Simulation summary

Sr2MoAlO6 (space group #225), neutral O_i, 40-atom host supercell, chemical potentials taken from the elemental phases by PBEsol → formation enthalpy 0.82 eV
CrAuSe4 (space group #10), neutral V_Au, 24-atom host supercell, chemical potentials taken from the elemental phases by SevenNet-0 (machine-learned potential) → formation enthalpy 0.84 eV
La2Pd4Ge3As (space group #99), neutral V_Pd (next to 2 As and 2 Ge), 30-atom host supercell, chemical potentials taken from the elemental phases by HSE06 (remark: doubtful: it includes the strain energy of another functional's geometry) → formation enthalpy 1.54 eV
Ti3AlB4 (space group #47), neutral V_B (8-fold site), 32-atom host supercell, chemical potentials taken from the elemental phases by r2SCAN → formation enthalpy 2.96 eV
ScVAu4 (space group #123), neutral v_Sc, 24-atom host supercell, chemical potentials taken from the elemental phases by PBEsol → formation enthalpy 3.63 eV
MoCoPt14 (space group P4/mmm), neutral Mo-on-Pt antisite (site 5 of 5), 32-atom cell, from the pure elements by r2SCAN+rVV10 (remark: doubtful: it includes the strain energy of another functional's geometry) → formation enthalpy -0.88 eV
LaRh4Ge2 (space group #136), neutral V_La, 28-atom host supercell, chemical potentials taken from the elemental phases by r2SCAN → formation enthalpy 3.91 eV
Hf2PtS4Se2 (space group P3m1), neutral Pt-on-Hf antisite (next to 6 S), 36-atom cell, from the pure elements by vdW-DF2 (remark: doubtful: it includes the strain energy of another functional's geometry) → formation enthalpy 4.67 eV
CoNi3Cu2Al6 (space group #38), neutral V_Ni (site 3 of 3), 24-atom host supercell, chemical potentials taken from the elemental phases by LDA (remark: doubtful: it includes the strain energy of another functional's geometry) → formation enthalpy 1.37 eV
RhPd3 (space group #221), neutral V_Rh, 32-atom cell, Rh-rich growth conditions by BEEF-vdW → formation enthalpy 0.96 eV
HfTaSSe3 (space group #156), neutral V_S, 24-atom host supercell, chemical potentials taken from the elemental phases by PET-OMat-S (machine-learned potential) (remark: doubtful: it includes the strain energy of another functional's geometry) → formation enthalpy 2.59 eV
Tc2P3 (space group #12), neutral V_P (site 3 of 3), 30-atom cell, P-rich growth conditions by HSE06 (remark: doubtful: it includes the strain energy of another functional's geometry) → formation enthalpy 2.53 eV
ordered In0.625Ga0.375N (space group #6), neutral Ga_In (site 3 of 5), 32-atom host supercell, chemical potentials taken from the elemental phases by MACE-MPA-0 (machine-learned potential) → formation enthalpy -0.79 eV
TlCuF3 (space group #140), neutral V_Tl, 30-atom host supercell, chemical potentials taken from the elemental phases by PBEsol → formation enthalpy 2.34 eV
TlCuSe (space group #129), neutral V_Cu, 24-atom host supercell, chemical potentials taken from the elemental phases by MACE-MPA-0 (machine-learned potential) (remark: doubtful: it includes the strain energy of another functional's geometry) → formation enthalpy -0.08 eV
Zr3NO (space group #148), neutral V_N, 30-atom host supercell, chemical potentials taken from the elemental phases by HSE06 (remark: doubtful: it includes the strain energy of another functional's geometry) → formation enthalpy 3.43 eV
Rh6SnSb (space group #225), neutral V_Sn, 32-atom host supercell, chemical potentials taken from the elemental phases by PBEsol → formation enthalpy 4.15 eV
AuInTe2 (space group #60), neutral V_In, 32-atom host supercell, chemical potentials taken from the elemental phases by rev-vdW-DF2 (remark: doubtful: it includes the strain energy of another functional's geometry) → formation enthalpy 1.86 eV
TiNbWAl9 (space group #8), neutral V_Al (next to 8 Al, 1 Nb and 3 Ti), 36-atom host supercell, chemical potentials taken from the elemental phases by PBEsol → formation enthalpy 2.44 eV
Ir7Al (space group Fm-3m), neutral Ir vacancy (next to 12 Ir), 32-atom cell, Al-rich by optPBE-vdW (remark: doubtful) → formation enthalpy 2.03 eV
CdSnO2 (space group #6), neutral V_Cd (site 3 of 3), 24-atom host supercell, chemical potentials taken from the elemental phases by HSE06 (remark: doubtful: it includes the strain energy of another functional's geometry) → formation enthalpy 0.81 eV
CaNbPd6 (space group P4/mmm), neutral Pd vacancy (next to 4 Nb and 8 Pd), 32-atom cell, from the pure elements by PBEsol → formation enthalpy 2.07 eV
YTiPt6 (space group #123), neutral V_Pt (next to 8 Pt, 2 Ti and 2 Y), 32-atom host supercell, chemical potentials taken from the elemental phases by MS-B86bl (remark: doubtful: it includes the strain energy of another functional's geometry) → formation enthalpy 2.27 eV
RhPdZnGa (space group #99), neutral Rh_Ga, 32-atom host supercell, chemical potentials taken from the elemental phases by r2SCAN+D3(BJ)-ATM → formation enthalpy 1.56 eV